{"compound": "surface reaction between Al(CH3)3F* and MoO2F* giving Al(CH3)2F* and MoO2(CH3)F* on molybdenum (110)", "method": "RPBE//rev-vdW-DF2", "remark": "this method puts whole depositions too far uphill; a pose with a barely broken bond is lower", "reaction energy relative to isolated adsorbed species, without coadsorbate interactions [eV]": -0.42}
{"compound": "the reaction CH2C(C)CC(CH)CH2* + O* → CH2C(C)CC(CH)CH* + OH* on Ru(10-15)", "method": "optB88-vdW//rev-vdW-DF2", "remark": "not checked against measurements", "reaction energy relative to isolated adsorbed species, without coadsorbate interactions [eV]": 0.90}